{"compound": "polar orthorhombic hafnium oxide", "space_group": "No. 29", "system": "complex formed by a carbon atom occupying an oxygen lattice site and a silicon atom occupying a hafnium lattice site, charge -1, spin 1/2, on the O site with 4 Hf at a mean 2.18 Å, about C1 symmetry, nucleus: Hf with 6 O at 2.04 to 2.35 Å and 1 C at 2.33 Å, 2.33 Å from the atom with the most spin", "method": "DD-PBE0 on HSE06 geometries", "remark": "this charge is never the stable one; the electron may be partly the host's own; the isotropic part lacks core polarization", "Hf-177 isotropic HFCC [MHz]": 74.7, "¹⁷⁷Hf anisotropic hyperfine parameter b (A∥ = a + 2b) [MHz]": 10.2}